| Crystal | Space group | System | Theory | Remark | Result |
|---|---|---|---|---|---|
| cubic Y₂O₃ | No. 206 | F–vacancy complex (F_O–V_O), charge 0, spin 1/2, about C1 symmetry, nucleus: Y with 5 O at 2.21 to 2.36 Å, 3.88 Å from the atom with the most spin | DD-PBE0 on HSE06 geometries | - | N↑ − N↓ in the atom's Voronoi cell 0.041 electrons |
| hafnon (HfSiO₄) | - | P–Y complex (P_Si–Y_Hf), charge -1, spin 1/2, about C1 symmetry, nucleus: Y with 8 O at 2.22 to 2.41 Å, part of the defect, 3.79 Å from the atom with the most spin | r2SCAN on HSE06 geometries | this charge is never the stable one | N↑ − N↓ in the atom's Voronoi cell 0.001 electrons |
| alpha-Al₂O₃ | No. 167 | Ir on the Al site, charge +3, spin 3/2, about C3 symmetry, nucleus: Ir with 6 O at 1.87 to 1.94 Å, part of the defect and with the most spin | HSE06 hybrid DFT | - | N↑ − N↓ in the atom's Voronoi cell 1.559 electrons; PAW-sphere s spin population of the atom 0.087 electrons; p-projected spin magnetization within the atom's PAW sphere 0.010 electrons; Nd↑ − Nd↓ in the atom's PAW sphere 1.583 electrons |
| diamond-cubic Ge | Fd-3m | interstitial Mn, at the measured lattice, charge +2, spin 5/2, about Td symmetry, nucleus: Ge with 4 Ge at 2.44 to 2.45 Å, 4.71 Å from the atom with the most spin, mean of 12 alike | HSE06 hybrid DFT | - | N↑ − N↓ in the atom's Voronoi cell 0.006 electrons; PAW-sphere s spin population of the atom 0.001 electrons; p-projected spin magnetization within the atom's PAW sphere 0.002 electrons |
| 4H-SiC | - | C–Mg complex (C_Si–Mg_Si), 4H polytype, charge 0, spin 1, on the hexagonal site of Si and the quasi-cubic site of Si, about C1 symmetry, nucleus: C with 3 C at 1.42 to 1.56 Å, part of the defect, 2.72 Å from the atom with the most spin | r2SCAN on HSE06 geometries | the ground state is unsure | N↑ − N↓ in the atom's Voronoi cell -0.025 electrons |
| quartz (SiO₂) | No. 154 | Ge–Cu complex (Ge_Si–Cuᵢ), charge +2, spin 1/2, about C1 symmetry, nucleus: O with 1 Si at 1.68 Å, 1 Ge at 1.78 Å and 1 Cu at 2.16 Å, 2.16 Å from the atom with the most spin | r2SCAN on HSE06 geometries | - | N↑ − N↓ in the atom's Voronoi cell 0.051 electrons |
| GaP | - | Mg–O complex (Mg_Ga–O_P), charge -1, spin 1/2, about Cs symmetry, nucleus: P with 4 Ga at 2.36 to 2.38 Å, 2.38 Å from the atom with the most spin | HSE06 hybrid DFT | - | N↑ − N↓ in the atom's Voronoi cell 0.044 electrons; PAW-sphere s spin population of the atom 0.003 electrons; p-projected spin magnetization within the atom's PAW sphere 0.014 electrons; Nd↑ − Nd↓ in the atom's PAW sphere 0.004 electrons |
| tetragonal rutile SnO₂ | - | Al–F complex (Al_Sn–F_O), charge +1, spin 1/2, about Cs symmetry, nucleus: Sn with 6 O at 2.05 to 2.11 Å, 4.62 Å from the atom with the most spin, mean of 2 alike | HSE06 hybrid DFT | - | N↑ − N↓ in the atom's Voronoi cell 0.000 electrons; PAW-sphere s spin population of the atom -0.001 electrons; Nd↑ − Nd↓ in the atom's PAW sphere 0.001 electrons |
| Si | - | S–Zn complex (S_Si–Zn_Si), charge +1, spin 1/2, about Cs symmetry, nucleus: Si with 3 Si at 2.32 to 2.36 Å and 1 Zn at 2.41 Å, with the most spin, mean of 2 alike | r2SCAN on HSE06 geometries | probably depends on the cell's size | N↑ − N↓ in the atom's Voronoi cell 0.118 electrons |
| C | No. 227 | Ge–vacancy complex (Ge_C–V_C), charge +1, spin 1/2, about C2h symmetry, nucleus: Ge with 6 C at 2.02 to 2.04 Å, part of the defect, 2.02 Å from the atom with the most spin | DD-PBE0 on HSE06 geometries | - | N↑ − N↓ in the atom's Voronoi cell -0.006 electrons |
| AlN | - | Li–Ti complex (Li_Al–Ti_Al), charge +1, spin 1, about C1 symmetry, nucleus: Al with 4 N at 1.86 to 1.89 Å, 1.89 Å from the atom with the most spin | DD-PBE0 on HSE06 geometries | the ground state is unsure | N↑ − N↓ in the atom's Voronoi cell -0.002 electrons |
| rutile TiO₂ | - | Ru on the Ti site, charge 0, spin 1, about D2h symmetry, nucleus: Ru with 6 O at 1.94 to 2.00 Å, part of the defect and with the most spin | r2SCAN on HSE06 geometries | - | N↑ − N↓ in the atom's Voronoi cell 1.429 electrons |